{"formula": "monoclinic Cd₃HgSn₄S₄", "sg": "Cm", "xc": "PBEsol", "mean distance from Hg to its 6 nearest neighbours [Å]": 2.996, "mean distance from Cd to its 6 nearest neighbours [Å]": 2.966}